Computed values

Crystal & Symmetry & Method & Volume [Å³/atom] \\
\hline
trigonal KAgPuCl₆ & No. 163 & r2SCAN+rVV10 & 30.0 \\
hexagonal AgMnS₂ & No. 194 & r²SCAN & 20.1 \\